First-principles data

Crystal	Symmetry	Case	Theory	Remark	Result
dried amorphous SiO2 substrate with exposed, strained silicon sites and 1.4 × 10¹⁴ free OH groups per cm²	-	surface Si atom (bonded to 3 O, and to C of the adsorbate; 1.4 Å below the adsorbate-free surface's top heavy atom) beside reacted InMe3 (split into C2H6In (on O) and CH3 (on Si)), adsorbed at an areal density of 0.69/nm²	PBEsol ΔSCF on r2SCAN+rVV10 geometries	its lab check passed, but had no case like this; one small patch, and a learned potential made the glass; the surface is metastable, as it has a lower form; other products may be lower	Si 2p3/2 core ionization energy (relative to the vacuum level of the surface with no adsorbate, calibrated using one experimental peak) 108.25 eV; EB(Si 2p3/2) − EB(substrate Si 2p3/2) -0.32 eV
tetragonal SrTiO3	I4/mcm, #140	Cu substituting for Ti (CuTi), charge -1, spin 1, about C1 symmetry, nucleus: Ti with 6 O at 1.87 to 2.04 Å, 3.85 Å from the atom with the most spin, mean of 3 alike	DD-PBE0 on HSE06 geometries	hardly checked against measurements for such a metal; some of the distortion may be the host's own	⁴⁷Ti isotropic hyperfine coupling constant -5.08 MHz; anisotropic HFCC b(⁴⁷Ti) in A∥ = A_iso + 2b -0.77 MHz
interstitial H in amorphous In-Zn-O with an In/Zn atomic ratio of 5/1	-	q = +1, O–H group with O–In = 2.16, 2.17 Å and H···O = 1.64 Å to the next O	r2SCAN	a learned potential made the glass; this method's wavenumbers just missed their lab check	harmonic O-H stretching frequency 3006 1/cm; interatomic distance of the O–H bond 1.001 Å; Bader net charge on hydrogen 0.62 e
Ga2O3 with an amorphous structure	-	Ga atom (neighbours O at 1.84, 1.89, 1.92 and 2.11 Å; H at 1.71 Å; nearest metal Ga at 2.90 Å; 1.71 Å from the defect) at an O vacancy holding one H (charge 0; as H on metal; the missing O was bonded to 4 Ga; nearest metals Ga at 1.6 Å, Ga at 2.0 Å, Ga at 2.2 Å, Ga at 2.2 Å and Ga at 3.3 Å)	HSE06 on r2SCAN geometries	not checked against measurements; a learned potential made the glass; it may ionize in a larger cell; this method's Ga and In couplings were 30 to 70% too small in two measured radicals; the isotropic part lacks core polarization; this form is never the stable one in HSE06	isotropic ⁶⁹Ga hyperfine interaction A_iso 482 MHz; smallest-magnitude principal component of the ⁶⁹Ga HFC tensor 462 MHz; intermediate-magnitude ⁶⁹Ga A-tensor principal component 463 MHz; ⁶⁹Ga hyperfine principal value (largest in magnitude) 523 MHz
W (110), bare	-	reaction HfCp(OMe)3 → Hf(C5H5)(OMe)2* + OMe* (HfCp(OMe)3 = (cyclopentadienyl)trimethoxohafnium) at a full inhibitor layer of bis(dimethylamino)dimethylsilane (bound by SiMe2(NMe2)2 → SiC4H12N* + C2H6N*; 1.3 per nm²), A = 1.48 nm², P = 10 Pa	transition-state theory on optB88-vdW//r2SCAN+rVV10	not checked against measurements; a spectator ligand has slipped on or left its metal; an unconfirmed saddle; the inhibitors move aside, over an unknown barrier; the product can fall back, so it assumes a further step that takes 1 s; with estimated vibrations	log10(net TOF / s⁻¹) at 150 °C, without competing reactions -33.2; log10(net TOF / s⁻¹) at 250 °C, without competing reactions -30.5; log10(net TOF / s⁻¹) at 350 °C, without competing reactions -28.7
Si-for-Al substitution at the coincidence-site-lattice interface of NiAl(110) with O-terminated α-quartz SiO2(0001)	-	areal solute density 1/1.74 nm⁻², commensurate 15:8 surface cells, θ = 30°, ε(SiO2) = 2.9%, 0.8%	r2SCAN	this method missed its lab check; an idealized interface, with no sites tried inside the SiO2; the partner has distorted; the conductor would break within itself first; the fracture surfaces are metastable; the bare oxygen-rich face may have a lower form	solute-induced change in the work of separation per solute atom in the Rice-Wang model, solute on the NiAl side after fracture (negative = embrittling) 0.07 eV; solute-induced change in the work of separation per unit area, with the solute left on the NiAl fracture surface 0.01 J/m2
SiH2Cl2/HfSi(210) adsorption system (Si-terminated surface, crystal axes chosen so that b < c < a)	-	-	rev-vdW-DF2	-	d_min(Cl–Hf), adsorbate Cl to surface Hf 2.54 Å; d_min(Si–Hf), adsorbate Si to surface Hf 2.62 Å; d_min(H–Hf), adsorbate H to surface Hf 1.96 Å; longest chlorine-silicon bond length in the adsorbate 2.41 Å; longest silicon-hydrogen bond length in the adsorbate 1.66 Å
isolated neutral Ru–Tl diatomic system	-	lowest-energy state found, separate α and β spatial orbitals	scalar-relativistic MP2	unlike r2SCAN's	net number of unpaired electrons at 1.8 Å 1
[Ca(H2O)8]²⁺ in aqueous solution	-	square-antiprismatic geometry, singlet state	B3LYP-D4/C-PCM with 12 explicit outer waters	-	Ca–water bond distance (avg.) 2.514 Å; number of hydrogen bonds accepted from the solute by outer-shell water molecules 13; no. of H-bonds accepted from outer H₂O 5
amorphous 2:1:1 indium-gallium-zinc oxide	-	In atom (bonded to 5 O; 3.27 Å from the defect) at interstitial H (charge -1; as H on metal; nearest metals Zn at 1.7 Å, In at 2.0 Å, Ga at 2.7 Å, In at 3.2 Å and In at 3.3 Å)	HSE06 on r2SCAN geometries	such values missed their lab check, which had only other elements; a learned potential made the glass; usually not the lowest form at this charge	¹¹⁵In nuclear quadrupole coupling constant (C_Q) -322 MHz
organosilicate glass (SiCOH) with 25% of its bridges as Si-CH2-Si (Si32C16O48H32 model)	-	one H2 molecule, bottleneck of one supercell, Si9C3O6 ring, centered 1.06 Å from the nearest atom of the pristine host, shortest guest–host distance 1.94 Å for H···H	r2SCAN on r2SCAN+rVV10 geometries	not checked against measurements; the glass is a bond-switching model	bottleneck energy of the easiest permeation path through the glass, relative to the permeant in vacuum 0.55 eV; diffusion activation energy ED (maximum along the most favourable pathway through the glass, measured from the most stable site) 0.58 eV
amorphous HfO2 with 6.7 OH per nm²	-	HfCl4 adsorbed on a full inhibitor layer of ethanol (bound by EtOH + OH* → C2H5O* + H2O; 5.9 per nm²), 1.19 nm² cell	transition-state theory on optB88-vdW//r2SCAN+rVV10	not checked against measurements; one patch of a glass that a learned potential made; with estimated vibrations	activation energy for molecular desorption from the Arrhenius equation at 250 °C 0.62 eV; log10 of the molecular desorption rate constant in s⁻¹ at 150 °C 9.1; log10 of the molecular desorption rate constant in s⁻¹ at 250 °C 10.5; log10 of the molecular desorption rate constant in s⁻¹ at 350 °C 11.5
amorphous In-Ga-Zn oxide (In:Ga:Zn = 5:1:6)	-	O atom (of a hydroxyl; neighbours In at 2.14 Å (which has 5 O), In at 2.20 Å (6 O), Zn at 2.47 Å (5 O); H at 0.994 Å; 0.99 Å from the defect) at interstitial H (charge +1; as a hydroxyl; nearest metals In at 2.5 Å, In at 2.7 Å, In at 2.7 Å, Zn at 2.8 Å and Zn at 3.0 Å)	LAK ΔSCF on r2SCAN geometries	a learned potential made the glass; without the cell's charged background, about 0.2 eV higher per unit of positive charge	core-electron binding energy shift ΔCEBE of O 1s from the O mean in the defect-free film 1.31 eV
Cu(C2H8N2)2⁺ (aq)	-	distorted tetrahedral, singlet, ligand bound by 4 amine N; ligand, in any protonation state: ethylenediamine	ωB97M-V/SMD//B3LYP-D4 with no outer waters	-	IAO net charge q(Cu) 0.68 e; mean intrinsic atomic orbital charge per ethylenediamine ligand 0.16 e; maximum hydrogen IAO charge 0.318 e
H2S/zb-ZnS(110) (one molecule per top-layer Zn, 1/3 dissociated into SH and H)	-	band of the S-H stretch of SH2 bonded to Zn (the 3rd highest in wavenumber of 6 such; one mode per cell), cell area 1.2 nm²	r2SCAN+rVV10	-	average length of the stretching bonds 1.368 Å; longitudinal Cartesian force constant between the bonded atoms 20.3 eV/Å²
Ir2Zn11	I-43m	-	rev-vdW-DF2	not checked against measurements	ΔHf -0.2 eV atom⁻¹